Calculated properties

[r²SCAN] TaNbRu3Co3 (space group P4mm): resistivity ρ at 300 K = 26 micro-ohm cm